Simulation summary

Crystal; Space group; System; Method; Remark; Result
NbIr2Al; Fm-3m; -; PBEsol+DMFT; -; "long-time d-shell moment in the paramagnet (maximum over sites) 0.168 μB; largest instantaneous d-shell magnetic moment 1.671 μB; mass enhancement m*/m 1.044"
tetragonal NbPd; P4/mmm, No. 123; -; PBEsol+DMFT; -; "long-time d-shell moment in the paramagnet (maximum over sites) 0.104 μB; largest instantaneous d-shell magnetic moment 1.760 μB; mass enhancement m*/m 1.125"
tetragonal Y₂NiZn; P4/mmm, No. 123; -; PBEsol+DMFT; -; "long-time d-shell moment in the paramagnet (maximum over sites) 0.078 μB; largest instantaneous d-shell magnetic moment 1.021 μB; mass enhancement m*/m 1.109"
hexagonal ReCoGe; P6₃/mmc, No. 194; -; PBEsol+DMFT; -; "long-time d-shell moment in the paramagnet (maximum over sites) 0.260 μB; largest instantaneous d-shell magnetic moment 1.417 μB; mass enhancement m*/m 1.265"
monoclinic NiCuAg₃; Cm, No. 8; -; PBEsol+DMFT; -; "long-time d-shell moment in the paramagnet (maximum over sites) 0.348 μB; largest instantaneous d-shell magnetic moment 0.984 μB; mass enhancement m*/m 1.864"
cubic CoMn₇; Fm3̄m, No. 225; -; PBEsol+DMFT; -; "long-time d-shell moment in the paramagnet (maximum over sites) 0.628 μB; largest instantaneous d-shell magnetic moment 2.108 μB; mass enhancement m*/m 1.761"
tetragonal MnFeSi₄; P4/mmm, No. 123; -; PBEsol+DMFT; -; "long-time d-shell moment in the paramagnet (maximum over sites) 0.438 μB; largest instantaneous d-shell magnetic moment 1.800 μB; mass enhancement m*/m 1.488"
tetragonal LaCo₂BGe; I4mm, No. 107; -; PBEsol+DMFT; -; "long-time d-shell moment in the paramagnet (maximum over sites) 0.129 μB; largest instantaneous d-shell magnetic moment 1.417 μB; mass enhancement m*/m 1.196"
PdCoO₂ delafossite; -; +0.5% uniaxial strain along [0001]; PBEsol+DMFT; -; "long-time d-shell moment in the paramagnet (maximum over sites) 0.058 μB; largest instantaneous d-shell magnetic moment 1.033 μB; mass enhancement m*/m 1.233"
orthorhombic Zn₃MoN₄; Pmn2₁, No. 31; -; PBEsol+DMFT; -; "long-time d-shell moment in the paramagnet (maximum over sites) 0.000 μB; largest instantaneous d-shell magnetic moment 1.651 μB"
rhombohedral Zr₃Nb₃N₄; R32, No. 155; -; PBEsol+DMFT; -; "long-time d-shell moment in the paramagnet (maximum over sites) 0.074 μB; largest instantaneous d-shell magnetic moment 1.647 μB; mass enhancement m*/m 1.033"
tetragonal TiMoN; P4/nmm, No. 129; -; PBEsol+DMFT; -; "long-time d-shell moment in the paramagnet (maximum over sites) 0.068 μB; largest instantaneous d-shell magnetic moment 1.731 μB; mass enhancement m*/m 1.131"
rhombohedral CaFeBiHfO₆; R3, No. 146; -; PBEsol+DMFT; not the ground state; "long-time d-shell moment in the paramagnet (maximum over sites) 4.728 μB; largest instantaneous d-shell magnetic moment 4.753 μB"
hexagonal MoVS₄; P6̄m2, No. 187; -; PBEsol+DMFT; -; "long-time d-shell moment in the paramagnet (maximum over sites) 0.482 μB; largest instantaneous d-shell magnetic moment 1.803 μB; mass enhancement m*/m 1.519"
tetragonal YRu₂P₂; I4/mmm, No. 139; -; PBEsol+DMFT; -; "long-time d-shell moment in the paramagnet (maximum over sites) 0.071 μB; largest instantaneous d-shell magnetic moment 1.441 μB; mass enhancement m*/m 1.070"
TiHfNbC3; Imm2; -; PBEsol+DMFT; -; "long-time d-shell moment in the paramagnet (maximum over sites) 0.051 μB; largest instantaneous d-shell magnetic moment 1.641 μB; mass enhancement m*/m 1.045"
monoclinic Sc₂MnNbO₇; Cm, No. 8; -; PBEsol+DMFT; -; "long-time d-shell moment in the paramagnet (maximum over sites) 3.832 μB; largest instantaneous d-shell magnetic moment 3.920 μB"
monoclinic Ba₂SrNiO₄; C2/c, No. 15; -; PBEsol+DMFT; -; "long-time d-shell moment in the paramagnet (maximum over sites) 1.879 μB; largest instantaneous d-shell magnetic moment 1.922 μB"
L12 TiCo3; Pm-3m; -; PBEsol+DMFT; -; "long-time d-shell moment in the paramagnet (maximum over sites) 0.375 μB; largest instantaneous d-shell magnetic moment 1.617 μB; mass enhancement m*/m 1.701"
Sr₂CrWO₆ double perovskite; I4/m, No. 87; -; PBEsol+DMFT; -; "long-time d-shell moment in the paramagnet (maximum over sites) 2.371 μB; largest instantaneous d-shell magnetic moment 2.685 μB"
MgCo4Te2Se3; P1; -; PBEsol+DMFT; -; "long-time d-shell moment in the paramagnet (maximum over sites) 0.439 μB; largest instantaneous d-shell magnetic moment 1.480 μB; mass enhancement m*/m 1.574"
tetragonal ZrNbRe₂; P4/mmm, No. 123; -; PBEsol+DMFT; -; "long-time d-shell moment in the paramagnet (maximum over sites) 0.000 μB; largest instantaneous d-shell magnetic moment 1.689 μB; mass enhancement m*/m 1.009"
trigonal V₆Sn₂O; P3̄m1, No. 164; on the lattice of Ti6Sn2O; PBEsol+DMFT; -; "long-time d-shell moment in the paramagnet (maximum over sites) 0.464 μB; largest instantaneous d-shell magnetic moment 2.001 μB; mass enhancement m*/m 1.649"
cubic MnRh₂Ga; Fm3̄m, No. 225; -1.5% uniaxial strain along [001]; PBEsol+DMFT; -; "long-time d-shell moment in the paramagnet (maximum over sites) 3.879 μB; largest instantaneous d-shell magnetic moment 3.999 μB"